| compound | symmetry | case | method | remark | result |
|---|---|---|---|---|---|
| SrCaNi4Sn2 | P-6m2, #187 | - | TM | - | DOS near EF (about ±0.4 eV) 0.649 states/eV per atom |
| SrVCoP2 | I-4m2, #119 | Ni dopant on a Co site (Ni_{Co}), substituted fraction x = 1/5 | r2SCAN+rVV10 | - | DOS near EF (about ±0.4 eV) 0.538 states/eV per atom; DOS spin polarization near EF -0.93 %; net magnetic moment of the simulation cell (spin only) 10.35 μ_B; maximum spin magnetic moment on a single atom 1.293 μ_B |
| Sr3LaTaAl3O12 | Amm2 | neutral Al vacancy (site 2 of 2), 40-atom cell | HISS | - | DOS near EF (about ±0.4 eV) 0.363 states/eV per atom |
| molybdenum diphosphide (MoP2) | Cmc21, #36 | Rh dopant on a Mo site (Rh_{Mo}), substituted fraction x = 1/12 | r²SCAN | doubtful: the average over energy may be far from the value at the Fermi level itself, and can even change the other way | DOS near EF (about ±0.4 eV) 0.178 states/eV per atom |